Mn₂CoS₂O₄ (#8) by HSE06 hybrid DFT (remark: doubtful: it includes the strain energy of another functional's geometry) => energy of mixing from Mn2CoO6 and Mn2CoS6 in the C2/m structure 56.60 meV/atom